Simulation summary

DFT (r2SCAN) gives Ca<sub>4</sub>GeN<sub>4</sub> [P2<sub>1</sub>/c] (biaxial ε<sub>∥</sub> = +1.5%, (010) plane) (remark: doubtful) a hole mass (harmonic mean over directions) of 1.153 m_e.

DFT (r2SCAN) gives an isolated sheet of CdSeMoO<sub>6</sub> a hole mass (harmonic mean over directions) of 2.460 m_e.

DFT (r2SCAN) predicts that Zr4HfO10 [R-3m] has a hole mass (harmonic mean over directions) of 0.715 m_e.

DFT (PBE) predicts that Cs<sub>3</sub>TiF<sub>7</sub> [P4/mbm] (biaxial ε<sub>∥</sub> = -2.4%, (001) plane) (remark: doubtful) has a hole mass (harmonic mean over directions) of 3.026 m_e.

DFT (PBEsol) predicts that Zn2Te3O8 [C2/c] (+3% biaxial strain in the (001) plane, other dimensions held) (remark: doubtful) has a hole mass (harmonic mean over directions) of 3.261 m_e.

DFT (PBEsol) predicts that an isolated sheet of In<sub>3</sub>AlGa<sub>2</sub>Se<sub>6</sub> has a hole mass (harmonic mean over directions) of 0.301 m_e.

DFT (PBEsol) predicts that ordered InSbS<sub>1.5</sub>Te<sub>1.5</sub> [Cm] (remark: doubtful) has a hole mass (harmonic mean over directions) of 0.434 m_e.

DFT (PBEsol) gives YLaCl<sub>6</sub> [P-6] (biaxial ε<sub>∥</sub> = +3%, (0001) plane) (remark: doubtful) a hole mass (harmonic mean over directions) of 1.129 m_e.